DFT results

Crystal, System, Theory, Remark, Binding energy (positive if bound) relative to interstitial F 3.5 Å into the orthorhombic Hf0.5Zr0.5O2 (Fermi level at the VBM of orthorhombic Hf0.5Zr0.5O2) [eV], Binding energy (positive if bound) relative to interstitial F 3.5 Å into the orthorhombic Hf0.5Zr0.5O2 (Fermi level at mid-gap of orthorhombic Hf0.5Zr0.5O2) [eV], Binding energy (positive if bound) relative to interstitial F 3.5 Å into the orthorhombic Hf0.5Zr0.5O2 (Fermi level at the CBM of orthorhombic Hf0.5Zr0.5O2) [eV]
V_O–F pair near the orthorhombic Hf0.5Zr0.5O2(100)/amorphous SiO2 heterointerface, "1.8 Å deep in the o-phase Hf0.5Zr0.5O2, relative to interface 2", r²SCAN, one site in one model; not checked against measurements, 3.37, 3.37, 0.15